| Crystal | Symmetry | Case | Method | Remark | Work function [eV] |
|---|---|---|---|---|---|
| Ni-Fe compound NiFe | R-3m | (10-10) slab, 5.0 Å thin film | PBEsol | - | 4.66 |
| Fe-Co compound Fe4Co | R-3m | (10-11) slab, 6.2 Å thin film | PBEsol | doubtful | 4.80 |
| tantalum niobium telluride TaNbTe8 | P422 | (100) slab, 13.0 Å thin film | PBEsol | - | 4.74 |
| MgAgAs-type ScAuSn(110) surface | - | 11.5 Å thin film | r2SCAN | - | 4.18 |
| TiIrO4 | P21/c | (010) surface, 6.9 Å film | PBEsol | - | 6.55 |
| Ti2NbCN2(001) surface | Immm | 13.7 Å thin film | PBEsol | - | 3.24 |
| Ta-W compound TaW | - | (100) slab, thickness of about 11 Å, with substitution of the outermost W by Nb | rev-vdW-DF2 | - | 4.05 |
| CuO | - | (101) film, about 10 Å thick, with Se for the outermost O | PBE | - | 4.96 |
| titanium vanadium oxide TiV3O8 | Immm | (001) slab, 9.8 Å thin film | PBE | - | 5.37 |
| Ta2C | - | (10-10) film, about 11 Å thick, with W for the outermost Ta | PBE | - | 4.02 |
| Hf2ZrCN2(10-10) surface | P-3m1 | 11.2 Å thin film | PBE | - | 3.71 |
| cobalt nickel silicide CoNiSi2 | P4/mmm | (110) slab, 9.8 Å thin film | PBEsol | - | 4.84 |